First-principles data

compound & symmetry & case & theory & remark & result \\
\hline
Ni2MnAs & P4/mmm, No. 123 & - & r²SCAN & - & density of states within about 0.4 eV of the Fermi level 0.581 states/eV per atom; spin polarisation near the Fermi level -20.73 %; largest spin moment on one atom 3.714 μB \\
VSe & P63/mmc & +0.8% uniaxial strain along [1-100] & HSE & not the ground state & largest spin moment on one atom 2.734 μB \\